LiGaI3 in P21/m / r2SCAN+rVV10 / shear modulus of elasticity 9.4 GPa / tensile modulus 23.5 GPa / negative ratio of transverse to axial strain 0.24 / calculated density 4.52 g/cc / K 15.2 GPa / universal anisotropic index 0.12
YFe7Co5 in Imm2 / r2SCAN / ⟨V_Bader⟩(Y) 14.2 Å3 / ⟨V_Bader⟩(Fe) 12.5 Å3 / ⟨V_Bader⟩(Co) 12.9 Å3
Ta2WGa2 in P4/mbm / r2SCAN (remark: metallic, and in good metals electrons carry most of the heat) / B/G ratio 1.94 / longitudinal elastic wave velocity (vl) 5.05 km s⁻¹ / shear-wave speed cs 2.79 km s⁻¹ / vm 3.11 km s⁻¹ / Debye characteristic temperature 368 K / κ_min 0.94 W/(m·K)
Ni2B in Fm-3m / r2SCAN / intraband plasma frequency 6.27 eV / RMS Fermi velocity 5.70 ×10⁵ m/s / ρ0λ product 8.49 ×10⁻¹⁶ Ω m²
Sr3Pd in Pnma / r2SCAN / Pd-site Vzz 4.97 ×10²¹ V/m² / Pd quadrupolar asymmetry parameter ηQ 0.74 / magnitude of e²qQ/h at the Pd site 79.2 MHz / highest Pd NQR frequency 21.9 MHz
Ni2Ge in P63/mmc / r2SCAN / C11 301 GPa / C12 219 GPa / C13 111 GPa / C33 312 GPa / C44 40.6 GPa
Ba3YBi2O9 in P-3m1 / r2SCAN / optical dielectric constant (real part, 633 nm) 4.2 / imaginary dielectric function ε2(633 nm) 1.4
Mg5Ga2Al in P63/mmc / r2SCAN / Fermi-level density of states 0.27 per eV per atom
Zr3TlS in Cmcm / r2SCAN / ρ × λ (worst axis) 28.0 ×10⁻¹⁶ Ω m²
CuAu2F12 in C2/c / r2SCAN shifted to the HSE06 gap / direct absorption edge (α = 1 μm⁻¹) 3.20 eV / calculated absorption onset relative to the band gap 0.02 eV / direct absorption edge (α = 10 μm⁻¹) 4.07 eV / optical absorption coefficient for vertical transitions at a wavelength of 589 nm 0.00 per μm / ideal solar conversion efficiency of a 0.5 micron thick PV cell without phonon-assisted absorption 1.6 %
Zr3CoNiCuAl3 in P-6 / r2SCAN / Cu 3d PDOS per atom integrated over occupied states 9.6 / normalized first moment of the occupied Cu 3d projected density of states about EF -3.58 eV / Al 3p PDOS per atom integrated over occupied states 2.5 / normalized first moment of the occupied Al 3p projected density of states about EF -2.92 eV
Cu4InGa in F-43m / r2SCAN / Fermi-level density of states 0.23 per eV per atom